First-principles data

At the r²SCAN on HSE06 geometries level, interstitial C next to interstitial C in C (Fd-3m) (charge +1, spin 1/2, about C2h symmetry, nucleus: C with 4 C at 1.41 to 1.60 Å, 1.98 Å from the atom with the most spin, mean of 2 alike) (remark: in a test radical the isotropic part was over 25% off the all-electron value) shows an isotropic HFCC for ¹³C of 34.0 MHz and a ¹³C anisotropic hyperfine parameter b (A∥ = a + 2b) of 2.76 MHz.
At the PBEsol on HSE06 geometries level, a vacancy of C next to a vacancy of Si in 4H-SiC (P63mc) (4H polytype, charge 0, spin 1, on the hexagonal site of Si and the quasi-cubic site of C, about Cs symmetry, nucleus: C with 3 Si at 1.83 Å, with the most spin, mean of 3 alike) (remark: the ground state is unsure) shows an isotropic HFCC for ¹³C of 54.9 MHz, a ¹³C anisotropic hyperfine parameter b (A∥ = a + 2b) of 20.0 MHz and a spin density integrated over the atom's Voronoi cell of 0.476 electrons.